First-principles data

We ran r²SCAN on zinc titanium nitride (ZnTiN2) (space group P-4m2) and found that its shear modulus G is 65 GPa and its Young's modulus (Y) is 173 GPa.

We ran r²SCAN on ordered Sr0.75Ca0.25O2 (space group I4/mcm) and found that its net magnetic moment μ is 0.00 Bohr magnetons per atom.

When Mg7MnScGa8Al7O32 (space group P1) (element: Mn) is calculated with r²SCAN, the electric field gradient Vzz at the Mn site is -1.10 10²¹ V/m², the ηQ(Mn) is 0.39, the ⁵⁵Mn nuclear quadrupole coupling constant is 8.76 MHz and the highest NQR transition frequency ν_NQR of ⁵⁵Mn is 2.56 MHz.

When ThNiCu (space group Pnma) is calculated with PBEsol, the shear modulus G is 33 GPa and the Young's modulus (Y) is 90 GPa.

When Zr7VFeNi7As8 (space group Pm) is calculated with PBEsol, the density ρ is 8.27 g/cm3, the decomposition energy ΔEd (compound minus competing phases) is 37 meV atom⁻¹ and the density of states at the Fermi level is 0.55 per eV per atom.

We ran HSE06 on Gd3O(CO3)3(OH) (space group R32) and found that its formation energy is -2.37 eV atom⁻¹.

When LaBN2 (space group R-3c) is calculated with HSE06, the calculated direct band gap is 3.09 eV, the calculated Eg (with SOC) is 3.06 eV, the density ρ is 5.71 g/cm3 and the decomposition energy ΔEd (compound minus competing phases) is 11 meV atom⁻¹.

When BaHfTe3 (space group Pnma) is calculated with r²SCAN, the density ρ is 6.81 g/cm3, the decomposition energy ΔEd (compound minus competing phases) is 13 meV atom⁻¹ and the cohesive energy Ec is 4.48 eV atom⁻¹.

We ran r²SCAN on NaLi3V4O12 (space group P1) (no spin) and found that its volume is 12.3 Å^3/atom.

When Fr3C8 (space group R-3m) is calculated with r2SCAN+rVV10, the volume is 30.2 Å^3/atom.

We ran r²SCAN on the (331) face of Mn2WSi (space group Fm-3m) (no spin) and found that its surface energy γ is 3.41 J/m^2.

In experiments on Pd3Te2 (Cmcm), the density is 9.87 g/cm³ (Rh3Te2 type, X-ray density, X-ray diffraction). When Pd3Te2 (space group Cmcm) is calculated with PBEsol, the density ρ is 9.95 g/cm3, the decomposition energy ΔEd (compound minus competing phases) is 39 meV atom⁻¹ and the density of states at the Fermi level is 0.55 per eV per atom.

We ran r²SCAN on Sc5Zr2N9 (space group P4/mmm) and found that its volume is 12.1 Å^3/atom.

When Be3B7N7Te3 (space group P-3) is calculated with r²SCAN, the formation energy is -1.06 eV atom⁻¹.

We ran HSE06 on PbMg4O5 (space group I4/m) and found that its volume is 11.3 Å^3/atom.

We ran r2SCAN+U on the (111) face of cadmium pyrovanadate (Cd2V2O7) (space group Fd-3m) and found that its surface energy γ is 0.68 J/m^2.